DFT results

crystal & case & functional & remark & result \\
\hline
ferroelectric orthorhombic hafnium(IV) oxide & Lu atom occupying a Hf lattice site (LuHf), lowest-energy configuration for each charge state & DD-r²SCAN & not checked against measurements & lowest eigenvalue of the elastic dipole tensor in charge state -1, with the Fermi level at the VBM (positive for lattice expansion) 5.3 eV; intermediate principal value of the force dipole tensor (elastic dipole, positive for dilation of the crystal) in the -1 charge state, EF at the valence band top 8.1 eV; largest principal elastic dipole component, q = -1, Fermi level referenced to and set at the VBM (positive sign for lattice dilation) 10.8 eV \\
4H-carborundum & vacancy–O defect pair (VC–OC), lowest-energy structure on the migration pathway & r2SCAN & a rival form or path lies close; not checked against measurements & lowest eigenvalue of the elastic dipole tensor in charge state 0 (positive for lattice expansion) -22.7 eV; middle principal value of the elastic dipole tensor Pij at q = 0 (positive = expands the crystal) 4.3 eV; elastic dipole tensor, max. principal value (q = 0, > 0 for expansion) 13.0 eV \\